Calculated properties

At the PBE level, SnSi5C6 in No. 157 shows a conduction-band effective mass of 0.40 m0. According to revPBE, the α-Sr2VO4 (001) surface (19.2 Å slab) has a N(E) within ~0.2 eV of EF of 0.372 states/eV per atom, a spin polarization ratio near the Fermi energy of 86.78 % and a maximum atom-resolved spin moment of 0.878 μ_B.